Calculated properties

- Sn$_3$Nb$_4$ (space group I4/mmm), neutral missing Sn atom (V$_{Sn}$) (14-fold site), 35-atom cell: AM05 density of states within about 0.4 eV of the Fermi energy 0.645 states/eV per atom
- TaHfTiSe$_6$ (space group P3m1), neutral missing Se atom (V$_{Se}$) (site 2 of 6), 36-atom cell: r2SCAN+D3(BJ) density of states within about 0.4 eV of the Fermi energy 0.423 states/eV per atom
- SnAuPd$_2$Sb (space group P3m1), Al-for-Sn substitution (Al$_{Sn}$), 1 in 6: HSE06 hybrid DFT density of states within about 0.4 eV of the Fermi energy 0.286 states/eV per atom
- NbW2Mo (space group Immm): HISS density of states within about 0.4 eV of the Fermi energy 0.337 states/eV per atom